First-principles data

We ran GGA-PBEsol on MoTaN [P4/nmm] and found that its phonon-limited basal-plane resistivity at 300 K is 8.242 μΩ-cm, its ρc (phonon-limited, 300 K) is 48.55 μΩ-cm, its λ is 0.393 and its mean free path of electrons at 300 K is 16.00 nm.
When TiAs [P6_3/mmc] is calculated with GGA-PBEsol, the phonon-limited basal-plane resistivity at 300 K is 30.37 μΩ-cm, the ρc (phonon-limited, 300 K) is 36.30 μΩ-cm, the λ is 0.166 and the mean free path of electrons at 300 K is 8.127 nm.
We ran GGA-PBEsol on AlW [P4/nmm] and found that its phonon-limited basal-plane resistivity at 300 K is 11.90 μΩ-cm, its ρc (phonon-limited, 300 K) is 30.06 μΩ-cm, its λ is 0.290 and its mean free path of electrons at 300 K is 9.955 nm.
When Mo2W [P4/mmm] (on the lattice of TaMo2) is calculated with GGA-PBEsol, the phonon-limited basal-plane resistivity at 300 K is 6.805 μΩ-cm, the ρc (phonon-limited, 300 K) is 7.218 μΩ-cm, the λ is 0.393 and the mean free path of electrons at 300 K is 11.82 nm.
We ran GGA-PBEsol on Ru2Sc3Mg [P4/mmm] and found that its phonon-limited basal-plane resistivity at 300 K is 13.48 μΩ-cm, its ρc (phonon-limited, 300 K) is 10.86 μΩ-cm, its λ is 0.238 and its mean free path of electrons at 300 K is 10.43 nm.
We ran r²SCAN on Sc2SeTe [P63/mmc] and found that its phonon-limited basal-plane resistivity at 300 K is 52.24 μΩ-cm, its ρc (phonon-limited, 300 K) is 25.95 μΩ-cm, its λ is 0.310 and its mean free path of electrons at 300 K is 6.210 nm.
We ran r²SCAN on Ti2NbIn [P4/mmm] and found that its phonon-limited basal-plane resistivity at 300 K is 33.37 μΩ-cm, its ρc (phonon-limited, 300 K) is 83.64 μΩ-cm, its λ is 0.716 and its mean free path of electrons at 300 K is 2.695 nm.
We ran r²SCAN on Zn2SrBaGe2 [P-3m1] (remark: doubtful) and found that its phonon-limited basal-plane resistivity at 300 K is 63.40 μΩ-cm, its ρc (phonon-limited, 300 K) is 285.9 μΩ-cm, its λ is 0.196 and its mean free path of electrons at 300 K is 9.534 nm.
We ran r²SCAN on Ni6HfGe [P-6m2] and found that its phonon-limited basal-plane resistivity at 300 K is 54.59 μΩ-cm, its ρc (phonon-limited, 300 K) is 15.22 μΩ-cm, its λ is 0.205 and its mean free path of electrons at 300 K is 6.390 nm.
We ran r²SCAN on TaNbAl [I4mm] and found that its phonon-limited basal-plane resistivity at 300 K is 58.70 μΩ-cm, its ρc (phonon-limited, 300 K) is 66.00 μΩ-cm, its λ is 0.788 and its mean free path of electrons at 300 K is 1.933 nm.
When NiLiP [P4/nmm] is calculated with r²SCAN, the phonon-limited basal-plane resistivity at 300 K is 28.61 μΩ-cm, the ρc (phonon-limited, 300 K) is 69.49 μΩ-cm, the λ is 0.847 and the mean free path of electrons at 300 K is 2.543 nm.
We ran GGA-PBEsol on ordered HfAs0.5P0.5 [R3m] (remark: doubtful) and found that its phonon-limited basal-plane resistivity at 300 K is 29.21 μΩ-cm, its ρc (phonon-limited, 300 K) is 72.44 μΩ-cm, its λ is 0.077 and its mean free path of electrons at 300 K is 22.60 nm.
When Ca2Pd3Ge [R-3m] is calculated with GGA-PBEsol, the phonon-limited basal-plane resistivity at 300 K is 17.88 μΩ-cm, the ρc (phonon-limited, 300 K) is 7.940 μΩ-cm, the λ is 0.192 and the mean free path of electrons at 300 K is 16.16 nm.
We ran r²SCAN on BaMg [P4/mmm] and found that its phonon-limited basal-plane resistivity at 300 K is 29.04 μΩ-cm, its ρc (phonon-limited, 300 K) is 29.51 μΩ-cm, its λ is 0.371 and its mean free path of electrons at 300 K is 6.520 nm.
When Nb4B2SnS [P-6m2] is calculated with r²SCAN, the phonon-limited basal-plane resistivity at 300 K is 19.12 μΩ-cm, the ρc (phonon-limited, 300 K) is 42.83 μΩ-cm, the λ is 0.409 and the mean free path of electrons at 300 K is 6.757 nm.
We ran GGA-PBEsol on Al4CuSi [R-3m] (on the lattice of PtAl4Si) and found that its phonon-limited basal-plane resistivity at 300 K is 11.96 μΩ-cm, its ρc (phonon-limited, 300 K) is 21.89 μΩ-cm, its λ is 0.518 and its mean free path of electrons at 300 K is 8.822 nm.
We ran r²SCAN on Mo2N [P-31m] and found that its phonon-limited basal-plane resistivity at 300 K is 54.04 μΩ-cm, its ρc (phonon-limited, 300 K) is 61.36 μΩ-cm, its λ is 1.116 and its mean free path of electrons at 300 K is 2.056 nm.
We ran r²SCAN on Pt2Ir3La [P6/mmm] and found that its phonon-limited basal-plane resistivity at 300 K is 33.76 μΩ-cm, its ρc (phonon-limited, 300 K) is 26.15 μΩ-cm, its λ is 0.632 and its mean free path of electrons at 300 K is 3.780 nm.
When AlY3N [Pm-3m] (+1.6% biaxial strain in the (111) plane, other dimensions held) is calculated with r²SCAN, the phonon-limited basal-plane resistivity at 300 K is 27.75 μΩ-cm, the ρc (phonon-limited, 300 K) is 27.41 μΩ-cm, the λ is 0.228 and the mean free path of electrons at 300 K is 8.620 nm.
When TiLuSi [P4/nmm] (on the lattice of LuTiGe) is calculated with r²SCAN, the phonon-limited basal-plane resistivity at 300 K is 37.19 μΩ-cm, the ρc (phonon-limited, 300 K) is 76.99 μΩ-cm, the λ is 0.273 and the mean free path of electrons at 300 K is 4.879 nm.
We ran GGA-PBEsol on PdMoV2 [P4/nmm] (on the lattice of V2MoAu) and found that its phonon-limited basal-plane resistivity at 300 K is 21.77 μΩ-cm, its ρc (phonon-limited, 300 K) is 41.11 μΩ-cm, its λ is 0.368 and its mean free path of electrons at 300 K is 5.812 nm.
When SrCu2Si [P63/mmc] is calculated with r²SCAN, the phonon-limited basal-plane resistivity at 300 K is 11.57 μΩ-cm, the ρc (phonon-limited, 300 K) is 39.42 μΩ-cm, the λ is 0.339 and the mean free path of electrons at 300 K is 10.79 nm.
When Zn2Au3Sr [P6/mmm] is calculated with r²SCAN, the phonon-limited basal-plane resistivity at 300 K is 22.37 μΩ-cm, the ρc (phonon-limited, 300 K) is 8.115 μΩ-cm, the λ is 0.578 and the mean free path of electrons at 300 K is 8.338 nm.
We ran r²SCAN on CuPd2Pt [P4/mmm] and found that its phonon-limited basal-plane resistivity at 300 K is 6.988 μΩ-cm, its ρc (phonon-limited, 300 K) is 6.032 μΩ-cm, its λ is 0.339 and its mean free path of electrons at 300 K is 14.04 nm.